Computed values

HF-mediated In–N bond scission in the InN model cluster InCl2(H2O)-NHIn(OH)2(H2O) in water, 3 additional explicit H₂O, etchant at 1 mol L⁻¹, path starting with binding of the new group at the metal center / ωB97M-V/SMD//B3LYP-D4 (remark: this method missed its lab check; the metal has fewer neighbors than in many solids, so may react far more easily than its film; the metal may hold too few waters; ωB97M-V's barriers on metals are below measured ones; forms with a further bridge, which can be much lower, were left out) / Gibbs free energy of activation ΔG‡ at 25 °C for the greatest climb from the reactants or any previously reached minimum: 56.9 kJ mol⁻¹ / per-bond log10 TST rate (rate in s⁻¹) for 1 M etchant at T = 25 °C: 2.8
aqueous cleavage of the Ge-Ge bond of GeH3-GeH3 (a cluster model of germanium) by water (helped by NH3), reactants plus 3 explicit H2O, etchant conc. 1 M, direct non-adduct route / ωB97M-V/C-PCM//B3LYP-D4 (remark: this method missed its lab check; ωB97M-V's barriers for Ge and SiGe are far above those from measured etch rates) / Gibbs free energy of activation ΔG‡ at 25 °C for the greatest climb from the reactants or any previously reached minimum: 138.9 kJ mol⁻¹ / per-bond log10 TST rate (rate in s⁻¹) for 1 M etchant at T = 25 °C: -11.5
the aqueous oxidation of the Si-H bond of SiH(SiH3)2-H (a cluster model of silicon) by H2O2, 2 further explicit waters, etchant at 1 mol/L, multistep oxidation / ωB97M-V/C-PCM//B3LYP-D4 (remark: this method missed its lab check) / Gibbs free energy of activation ΔG‡ at 25 °C for the greatest climb from the reactants or any previously reached minimum: 145.2 kJ mol⁻¹ / per-bond log10 TST rate (rate in s⁻¹) for 1 M etchant at T = 25 °C: -12.6
H3PO4-assisted attack of water on Si(OH)3-OAl(OH)2(H2O) (a cluster representing aluminum silicate) that breaks the Si–O bond in aqueous solution, with 3 extra explicit water molecules and 1 M etchant, via an associative route / PBE0-D3(BJ)/SMD//B3LYP-D4 (remark: this method missed its lab check; the metal has fewer neighbors than in many solids, so may react far more easily than its film; the metal may hold too few waters; forms with a further bridge, which can be much lower, were left out) / Gibbs free energy of activation ΔG‡ at 25 °C for the greatest climb from the reactants or any previously reached minimum: 70.6 kJ mol⁻¹ / per-bond log10 TST rate (rate in s⁻¹) for 1 M etchant at T = 25 °C: 0.4
Ti-O bond-breaking step in the wet etch of Ti(OSiH3)2(OH)-OSiH3 (cluster model of Ti silicate) by aqueous HF with H3O⁺, extra explicit H2O: 3, etchant: 1 mol/L, preassociated, pathway: metal binds incoming ligand first / LC-ωPBE-D3(BJ)/SMD//B3LYP-D4 (remark: this method missed its lab check; the metal has fewer neighbors than in many solids, so may react far more easily than its film; the metal may hold too few waters; ωB97M-V's barriers on metals are below measured ones; forms with a further bridge, which can be much lower, were left out) / Gibbs free energy of activation ΔG‡ at 25 °C for the greatest climb from the reactants or any previously reached minimum: 36.3 kJ mol⁻¹ / per-bond log10 TST rate (rate in s⁻¹) for 1 M preassociated etchant at T = 25 °C: 6.4
Si(CH3)(OH)2–OSiH3 + H3PO4 (aqueous Si–O cleavage, low-k organosilicate cluster model), with 4 extra explicit water molecules and 1 M etchant, via an associative route / r2SCAN-D4/SMD//B3LYP-D4 (remark: this method missed its lab check) / Gibbs free energy of activation ΔG‡ at 25 °C for the greatest climb from the reactants or any previously reached minimum: 67.2 kJ mol⁻¹ / per-bond log10 TST rate (rate in s⁻¹) for 1 M etchant at T = 25 °C: 1.0
wet-etch reaction in which aqueous HF2⁻ breaks the Si-Si bond of silicon modeled as a SiH(SiH3)2-SiH3 cluster, with 2 extra explicit water molecules and 1 M etchant, via an associative route / ωB97M-V/SMD//B3LYP-D4 (remark: this method missed its lab check) / Gibbs free energy of activation ΔG‡ at 25 °C for the greatest climb from the reactants or any previously reached minimum: 103.1 kJ mol⁻¹ / per-bond log10 TST rate (rate in s⁻¹) for 1 M etchant at T = 25 °C: -5.3 / log_10 of the per-bond second-order Eyring rate constant (M⁻¹ s⁻¹) at 25 °C in the dilute limit: -5.3
breaking of the silicon–germanium bond of Si(OH)3-GeH3, a cluster mimicking SiGe, by the F⁻ anion with the NH4⁺ cation in water, 3 additional explicit water molecules, 1 M preassociated etchant, associative pathway / ωB97M-V/C-PCM//B3LYP-D4 (remark: this method missed its lab check; ωB97M-V's barriers for Ge and SiGe are far above those from measured etch rates) / Gibbs free energy of activation ΔG‡ at 25 °C for the greatest climb from the reactants or any previously reached minimum: 34.7 kJ mol⁻¹ / per-bond log10 TST rate (rate in s⁻¹) for 1 M preassociated etchant at T = 25 °C: 6.7
two-HF pathway for Si–N cleavage of the silicon nitride model cluster Si(NH2)2(OH)-NH2 in water, explicit solvation +3 H2O, 1 M etchant, components pre-bound, second alternative to the lowest path located, associative (addition first) / PBE0-D3(BJ)/SMD//B3LYP-D4 (remark: this method missed its lab check; ωB97M-V's Si-N barriers are far below those from measured etch rates) / Gibbs free energy of activation ΔG‡ at 25 °C for the greatest climb from the reactants or any previously reached minimum: 46.5 kJ mol⁻¹
Ge–Si bond scission in aqueous GeH(SiH3)(OH)-SiH3, a molecular model of SiGe, by H2O with the aid of NH3, 3 extra explicit H2O, [etchant] = 1 M, direct, adduct-free alternative to the lowest pathway found / ωB97M-V/C-PCM//B3LYP-D4 (remark: this method missed its lab check; ωB97M-V's barriers for Ge and SiGe are far above those from measured etch rates) / Gibbs free energy of activation ΔG‡ at 25 °C for the greatest climb from the reactants or any previously reached minimum: 127.6 kJ mol⁻¹
H2O2/HF oxidation of the Ge-Ge bond in GeH(GeH3)(OH)-GeH3, a cluster model of germanium, in water, 3 extra waters included explicitly, relative to the preassociated etchant at 1 M, multistep oxidation path / r2SCAN-D4/SMD//B3LYP-D4 (remark: this method missed its lab check; ωB97M-V's barriers for Ge and SiGe are far above those from measured etch rates) / Gibbs free energy of activation ΔG‡ at 25 °C for the greatest climb from the reactants or any previously reached minimum: 92.9 kJ mol⁻¹ / per-bond log10 TST rate (rate in s⁻¹) for 1 M preassociated etchant at T = 25 °C: -3.5